Calculated properties

LaPt$_{2}$P$_{2}$ in P4/nmm, No. 129 by DFT (r2SCAN) => occupation n_5d per La atom 2.2, occupied La 5d band centre relative to E$_{F}$ -3.44 eV, occupation n_4f per La atom 0.2, occupied La 4f band centre relative to E$_{F}$ -2.30 eV, occupation n_5d per Pt atom 8.8, occupied Pt 5d band centre relative to E$_{F}$ -4.25 eV
ZnICl in Cmmm, No. 65 by r2SCAN+rVV10 => occupation n_3d per Zn atom 10, occupied Zn 3d band center relative to the valence band maximum -5.95 eV, occupation n_5p per I atom 5.5, occupied I 5p band center relative to the valence band maximum -1.37 eV, occupation n_3p per Cl atom 5.6, occupied Cl 3p band center relative to the valence band maximum -2.52 eV
Sc$_{7}$Zr$_{5}$ in Cm, No. 8 by DFT (r2SCAN) => occupation n_3d per Sc atom 1.8, occupied Sc 3d band centre relative to E$_{F}$ -0.99 eV, occupation n_4d per Zr atom 3.3, occupied Zr 4d band centre relative to E$_{F}$ -1.19 eV
Ac$_{2}$ZnFeO$_{6}$ in C2/m, No. 12 by r2SCAN+U => occupation n_3d per Zn atom 9.8, occupied Zn 3d band centre relative to E$_{F}$ -5.63 eV, occupation n_3d per Fe atom 5.6, occupied Fe 3d band centre relative to E$_{F}$ -6.14 eV, occupation n_6d per Ac atom 1.1, occupied Ac 6d band centre relative to E$_{F}$ -3.44 eV
TiNiZn$_{2}$ in I4/mmm, No. 139 by DFT (r2SCAN) => occupation n_3d per Ti atom 3.2, occupied Ti 3d band centre relative to E$_{F}$ -1.90 eV, occupation n_3d per Ni atom 8.9, occupied Ni 3d band centre relative to E$_{F}$ -2.22 eV, occupation n_3d per Zn atom 10, occupied Zn 3d band centre relative to E$_{F}$ -7.52 eV
InMoO$_{4}$ in C2/c, No. 15 by r2SCAN+U => occupation n_2p per O atom 4.8, occupied O 2p band center relative to the valence band maximum -3.92 eV
Ba$_{2}$LaAl$_{2}$As$_{4}$ in C2/m, No. 12 by r2SCAN+rVV10 => occupation n_5p per Ba atom 6.0, occupied Ba 5p band centre relative to E$_{F}$ -14.76 eV, occupation n_5d per La atom 2.1, occupation n_4f per La atom 0.2, occupied La 4f band centre relative to E$_{F}$ -2.43 eV, occupation n_3p per Al atom 1.8
HfTiSn in P-62m by DFT (r2SCAN) => occupation n_5d per Hf atom 3.2, occupied Hf 5d band centre relative to E$_{F}$ -1.65 eV, occupation n_3d per Ti atom 2.9, occupied Ti 3d band centre relative to E$_{F}$ -1.23 eV, occupation n_5s per Sn atom 1.3, occupied Sn 5s band centre relative to E$_{F}$ -8.19 eV